When B2 MnPd in Pm-3m is calculated with PBEsol (remark: not the ground state), the density of states within about 0.4 eV of the Fermi level is 0.580 states/eV per atom, the spin polarisation near the Fermi level is -46.09 % and the largest spin moment on one atom is 3.963 μB. As measured, MnPd (CuAuI type, P4/mmm) has an ordered moment of 4.4 μB (for Mn, 298 K, neutron diffraction).